Calculated properties

We ran RPBE-D3//r²SCAN+rVV10 on atomic N adsorbed on chlorinated α-Al2O3(0001), with 5.1 terminal Cl and 5.1 bridging OH per nm² (adsorbate surface density 0.73 × 10¹⁸ m⁻²) (remark: not checked against measurements; at best metastable, as a reacted form is lower in r2SCAN+rVV10) and found that its E_ads (negative for stable adsorption) is -0.04 eV and its energy of adsorption from half an isolated N2 molecule is 5.02 eV.
We ran rev-vdW-DF2 on surface-bound Ir(c-C(CH2)CHCHCHCH) on Ir (100) (remark: this method missed its lab check; an adsorbate's ring lies on the surface, and has nearly left its metal) and found that its energy of formation from Ir(s), CH4(g) and H2(g) is 4.33 eV.
When an O atom (neighbours Ga at 1.82 Å (which has 4 O), Zn at 1.89 Å (3 O), Ga at 1.91 Å (4 O); 2.81 Å from the defect) at an O vacancy (charge 0; the missing O was bonded to 2 Ga and 1 Zn; nearest metals Zn at 1.4 Å, Ga at 1.7 Å, Ga at 3.0 Å, Ga at 3.1 Å and Ga at 3.4 Å) in amorphous Ga-Zn mixed oxide with a molar Ga-to-Zn ratio of 1:1 (broadened by 1 eV, energy scale aligned to the experimental peak of ZnO) is calculated with r²SCAN with a full core hole (remark: such values missed their lab check; a learned potential made the glass), the O K-edge absorption onset at a cross section of 0.25 Mb is 532.57 eV, the O K-edge XAS centroid (528–548 eV) is 538.81 eV, the O K-edge XAS peak position (1st of 4 peaks) is 534.1 eV, the position of the 2nd of 4 oxygen K-edge absorption peaks is 535.6 eV, the energy of the 3rd of 4 absorption maxima at the oxygen K edge is 538.5 eV and the energy of the 4th of 4 peaks in the oxygen K-edge X-ray absorption spectrum is 545.9 eV.
We ran DD-PBE0 on HSE06 geometries on F on O's site next to Zr on Hf's site in monoclinic HfO2 in P21/c (charge 0, spin 1/2, on the O site with 3 Hf at a mean 2.08 Å, about C1 symmetry) and found that its total spin-up minus spin-down population of the F atoms is 0.05 electrons, its total spin-up minus spin-down population of the Hf atoms is 0.17 electrons, its total spin-up minus spin-down population of the O atoms is 0.26 electrons and its total spin-up minus spin-down population of the Zr atoms is 0.52 electrons.
We ran transition-state theory on HSE06//r²SCAN+rVV10 on a single V atom adsorbed on monolayer 1T-SnS2 (remark: the same calculation in r2SCAN+rVV10 missed its lab check on barriers; the program warned about an electronic state; may depend on the cell and k-mesh; the prefactor is assumed, and may be tenfold off) and found that its single-path hopping rate in the most favourable direction at 25 °C is 4.1e-07 s⁻¹, its single-path hopping rate in the most favourable direction at 100 °C is 0.0036 s⁻¹, its single-path hopping rate in the most favourable direction at 250 °C is 130 s⁻¹ and its single-path hopping rate in the most favourable direction at 400 °C is 45000 s⁻¹.
When gaseous SiF2ClBr (name: bromochlorodifluorosilane) is calculated with binary-encounter-Bethe (BEB) theory on G0W0 levels//ωB97X-D3(BJ) (remark: not checked against measurements), the peak position of the electron-impact ionization cross section is 81 eV.
When the MoCl5 adsorption complex on an isolated two-dimensional WSe2 single layer (coverage 0.66 × 10¹⁴ cm⁻², molecular state) is calculated with r²SCAN+rVV10 (remark: not checked against measurements; the gap nearly closes, so it's sensitive to the cell and method), the E_ads (negative for stable adsorption) is -0.57 eV.
We ran r²SCAN+rVV10//rev-vdW-DF2 on the dissociation of adsorbed H2O2 into 2 adsorbed OH on Rh(111) with 3.0 preadsorbed PF3 per nm² (1.01 nm² of surface per periodic cell) (remark: the same calculation in rev-vdW-DF2 missed its lab check on clean surfaces' barriers; any barrier to entering the layer is left out; the slab's lower magnetic state isn't used) and found that its energy of the activated complex relative to the reactant in the gas phase is -0.75 eV.
When the Ta(CH3)F4···Ga(CH3)2F product complex formed by gas-phase ligand exchange between TaF5 and Ga(CH3)3 (total electron spin 0) is calculated with r²SCAN-D4//ωB97X-D3(BJ) (remark: not checked against measurements), the H − H(separated reactants) at 298 K is -92.8 kJ mol⁻¹.
When Sc/H co-doped HfO2 (antipolar o-phase, Pbca, 3.12% Sc on cation sites, 1.56% H on anion sites) (cell and ions relaxed to zero stress, single Hf31ScO63H SQS cell) is calculated with r²SCAN+rVV10, the average Bader charge of Sc is 2.11 e, the average Bader charge of Hf is 2.73 e, the average Bader charge of O is -1.37 e and the average Bader charge of H is -0.66 e.
We ran harmonic transition-state theory on RPBE//rev-vdW-DF2 on the elementary step SiH2Cl2* → SiHCl2* + H* on RuSi(110) (CsCl structure, Ru/Si termination) precovered with 7.2 Cl nm⁻² (0.97 nm² of surface per periodic cell) (remark: the layer rearranges into a higher form than its reference, and a lower one may exist; the surface itself rearranges; the reactant is unbound in this method, so this means little) and found that its log10 k_fwd (s⁻¹) at 200 °C is 11.3, its log10 k_fwd (s⁻¹) at 300 °C is 11.7 and its log10 k_fwd (s⁻¹) at 400 °C is 11.9.
We ran DFT (r2SCAN) on tin-doped HfO2, orthorhombic, space group Pbcn (No. 60), 6.25% cation-site doping (in-plane lattice fixed to the polar phase's (111) plane at +2% biaxial strain, most stable orientation of this phase, one Hf30Sn2O64 special quasirandom structure) (remark: not checked against measurements) and found that its shortest axis of the pseudocubic unit cell is 4.998 Å, its pseudocubic lattice parameter b_pc, with a_pc ≤ b_pc ≤ c_pc is 5.192 Å and its longest pseudocubic lattice parameter is 5.566 Å.
When Ti at the Σ5 [001] symmetric tilt grain boundary with (210) boundary plane in fcc Al (replacing Al, 1.12 solute atoms per nm²) is calculated with r²SCAN + Landauer transport (remark: this method missed its lab check on pure metals' clean boundaries; may not be converged), the additional specific resistance due to the solute is 0.093 fΩ m², the resistance–area product (RA) is 0.530 fΩ m², the mean electron reflectance is 42.8 % and the areal Landauer conductance is 0.8077 ×10¹⁵ S/m².
When interstitially incorporated P in amorphous W36Si14N50 (inserted into the largest voids, then relaxed, average over sites) is calculated with DFT (r2SCAN) (remark: a learned potential made the glass), the Bader charge of P at the transition state of the easiest hop is -0.24 e, the QTAIM atomic volume of P at the saddle point of the hop with the smallest migration barrier is 17.3 Å^3, the magnetic moment of P at the easiest hop's saddle is 0 Bohr magnetons and the d_NN(P) at the saddle point of the lowest-barrier hop is 2.06 Å.
We ran r²SCAN on PBEsol geometries on substitutional In on the Ta site at the 1/2⟨111⟩ 71° mixed dislocation in cubic Ta in No. 229 (slip vector 1/2⟨111⟩ on (110), line sense along ⟨111⟩, one defect per 8.5 Å of dislocation length) (remark: this method missed its lab check) and found that its E_b to the dislocation, positive if attractive is 0.07 eV.
When an ordered monolayer of the alcohol C8H18O (R-OH → RO* + ½ H2, R = octyl) on clean RuAl(110) surface (areal density 3.99 nm⁻², 1-molecule supercell) is calculated with rev-vdW-DF2 (remark: this kind of calculation missed its lab check; r2SCAN+rVV10's magnetism here may be an artefact; such changes were mostly too negative), the work function change upon coating is -1.92 eV.